Relaxed structures from a DFT study of the aqueous cleavage of the Si-O bond of Si(GeH3)3-OH (a cluster model of SiGe) by water; 3 further explicit waters

They can include metastable forms and fragments. Learned potentials proposed many of the starting structures.

The reactants' complex (3 Ge, 18 H, 5 O and 1 Si atoms, singlet), relaxed in B3LYP-D4 in a continuum of water:
27
pbc="F F F"
Ge 2.243 -0.169 -0.194
Si 0.228 0.914 -0.918
Ge -0.766 -0.369 -2.679
Ge 0.773 3.108 -1.718
O -0.893 1.015 0.32
O 0.434 -1.708 2.987
O -2.798 -0.951 0.398
O -0.75 -2.747 0.75
O 0.067 0.967 2.78
H 2.019 -1.663 0.12
H 2.833 0.502 1.065
H 3.298 -0.077 -1.318
H -2.194 0.128 -2.99
H 0.078 -0.239 -3.965
H -0.85 -1.866 -2.312
H 1.413 3.966 -0.603
H 1.778 3.025 -2.888
H -0.483 3.853 -2.222
H -0.536 1.052 1.258
H -0.009 -2.104 3.752
H -0.003 -2.113 2.194
H -3.217 -0.994 -0.475
H -2.19 -0.173 0.352
H -0.13 -2.571 0.025
H -1.521 -2.154 0.569
H 0.229 -0.006 2.904
H 0.947 1.374 2.806

An intermediate (3 Ge, 18 H, 5 O and 1 Si atoms, singlet), relaxed in B3LYP-D4 in a continuum of water:
27
pbc="F F F"
Ge -2.659 1.456 0.996
Si -0.953 -0.362 0.174
Ge -0.252 1.175 -1.54
Ge -2.798 -1.808 -0.371
O 0.321 -1.554 -0.37
O 3.511 1.054 -1.698
O 2.721 -0.946 -0.209
O 2.392 -0.1 2.202
O -0.268 -0.41 1.749
H -3.278 1.258 2.429
H -2.151 2.94 1.08
H -3.944 1.613 0.113
H 0.679 2.275 -0.962
H 0.508 0.561 -2.745
H -1.477 1.924 -2.119
H -3.627 -1.198 -1.527
H -3.78 -1.964 0.819
H -2.41 -3.244 -0.814
H 0.285 -2.409 0.091
H 2.837 1.754 -1.687
H 3.599 0.812 -2.635
H 1.685 -1.198 -0.352
H 2.985 -0.18 -0.816
H 1.408 -0.222 2.135
H 2.742 -0.602 0.751
H 2.685 -0.714 2.893
H -0.76 0.09 2.416
